WS2, S PKA, 2H polytype, bonded to 3 W, 150-atom cell at 0 K, at r2SCAN+rVV10's lattice, kicked about 3° off the line of one of its bonds, towards that neighbour, 3° from pointing at a bonded neighbour, 47° from the c axis, on a line that passes 0.1 Å from the W atom 2.4 Å ahead, one trajectory after a recoil of 17.2 eV; RPBE on r2SCAN geometries (remark: not checked against measurements); potential energy over the perfect crystal's (at the trajectory's highest frame): 15.19 eV
amorphous In-Ga mixed oxide with a molar In-to-Ga ratio of 3:1, O atom (bonded to 2 In and 1 Ga; 3.85 Å from the defect) at an O vacancy (charge +2; the missing O was bonded to 1 In and 2 Ga; nearest metals Ga at 2.1 Å, In at 2.3 Å, Ga at 2.8 Å, In at 3.4 Å and Ga at 3.4 Å); DFT-r2SCAN (remark: such values missed their lab check; a learned potential made the glass; includes a lasting rearrangement of the glass); quadrupole coupling C_Q of ¹⁷O: 5.17 MHz; field-gradient asymmetry η: 0.49
rutile-phase TiO2 with 5 substitutional Sn on the Ti sublattice per 8-formula-unit supercell, one quasi-random cell, stress-free, space group Imm2; DD-PBE0 on r2SCAN+rVV10 geometries (remark: not checked against measurements); calculated band gap: 3.8 eV
Hdmap adsorbed on Si-terminated NiSi2(111), Hdmap: 1-dimethylamino-2-propanol; rev-vdW-DF2 (remark: this method missed its lab check on binding energies); harmonic free energy of adsorption at 10 Pa (200 °C): 0.34 eV; harmonic free energy of adsorption at 10 Pa (300 °C): 0.62 eV; harmonic free energy of adsorption at 10 Pa (400 °C): 0.88 eV
amorphous Al2O3 surface with an OH density of 7.2 nm⁻², reaction O-H* + MoO2Br2 → O-MoO2Br* + HBr at a full inhibitor layer of acetylacetone (enol) (bound by Hacac + OH* → C5H7O2* + H2O; 3.6 per nm²), less one molecule per cell,, surface cell area 1.11 nm²; rev-vdW-DF2//r2SCAN+rVV10 (remark: not checked against measurements; an unconfirmed saddle; one patch of a glass that a learned potential made; the slab has a lower form); transition-state energy (relative to the separated reactants): -0.32 eV; activation barrier (from the adsorbed state): 0.47 eV; shift of the transition-state energy by the inhibitor (inhibited less uninhibited surface, each at its best site): 0.43 eV
gaseous CdMe; PBE0-D3(BJ); Cd-C distance (centre to ligand): 2.229 Å; intrinsic atomic orbital charge on the central Cd: 0.51 e; Bader charge on the central Cd: 0.28 e
gas-phase dissociative electron attachment e⁻ + W(NMe2) → W⁻ + NMe2; PBE0-D3(BJ)//ωB97X-D3(BJ) (remark: not checked against measurements); thermochemical threshold energy at 0 K: 2.38 eV
amorphous In-Zn oxide (In:Zn = 1:5), O atom (bonded to 4 Zn; 2.95 Å from the defect) at interstitial H (charge +1; as a hydroxyl; nearest metals Zn at 2.3 Å, Zn at 2.4 Å, Zn at 2.4 Å, Zn at 2.5 Å and Zn at 2.9 Å); DFT-r2SCAN (remark: not checked against measurements; a learned potential made the glass; includes a lasting rearrangement of the glass; without the cell's charged background, about 0.2 eV higher per unit of positive charge; with the core hole its sign may differ); initial-state O 1s binding-energy shift (relative to its element's mean in the defect-free film): -0.02 eV; initial-state O 1s binding-energy shift (relative to the same atom without the defect): -0.04 eV
gas-phase reaction Si(SiCl3)(OMe)3 → Si(OMe)3 + SiCl3; ωB97M-V//PBE0-D3(BJ); bond dissociation enthalpy at 298 K: 352.5 kJ/mol; Gibbs energy of reaction at 298 K and 1 bar: 296 kJ/mol; Gibbs energy of reaction at 500 K and 1 bar: 255 kJ/mol; Gibbs energy of reaction at 700 K and 1 bar: 214 kJ/mol
the fcc Cu(111) / 7 atomic planes of Ta-terminated WC-type TaN(0001) / fcc Cu(111) junction, listed from the bottom up, matched at 4:3:4 surface cells, strained by up to 0.4%, each crystal's close-packed rows turned from the last one's by 30° then 30°, the two leads twinned; PBEsol + Landauer transport (remark: the same calculation in r2SCAN missed its lab check on sharp joins of pure metals; an idealized interface; tunneling, so only an order of magnitude); specific resistance: 101 fΩ m²; mean electron reflection probability: 99.1 %; Landauer conductance per area: 0.009823 ×10¹⁵ S/m²
bare a-InGaZnO4, C atom (in C6H15InN; bonded to 2 H, C and In) of reacted (3-dimethylaminopropyl)dimethylindium (split into C6H15InN (on O) and CH3 (on In)), surface coverage 0.86 nm⁻²; r2SCAN ΔSCF on r2SCAN+rVV10 geometries (remark: not checked against measurements; one small patch, and a learned potential made the glass; other products may be lower); core-level C 1s binding-energy shift (relative to C bonded to 2 H, C and In in gaseous InMe2(dmp)): 0.82 eV; initial-state part of the C 1s shift (relative to C bonded to 2 H, C and In in gaseous InMe2(dmp)): 1.81 eV; final-state (screening) part of the C 1s shift (relative to C bonded to 2 H, C and In in gaseous InMe2(dmp)): -0.99 eV
O vacancy near the interface of a Hf0.5Zr0.5O2 and SiO2 bilayer on Si(001), Hf0.5Zr0.5O2 outermost, 0.1 Å into the amorphous Hf0.5Zr0.5O2 from interface 2, the first interface of SiO2 with Hf0.5Zr0.5O2, total charge 0, reaction: the O vacancy + H2 → 2 H on its cations; r2SCAN+rVV10 (remark: one path at one site in one model; not checked against measurements); forward barrier: 0.13 eV; reverse barrier: 1.79 eV; reaction energy (final less initial state): -1.66 eV